First-principles data

When ordered In0.75Al0.25P in No. 25 is calculated with WC (remark: doubtful: it includes the strain energy of another functional's geometry), the ΔHf is -0.31 eV atom⁻¹.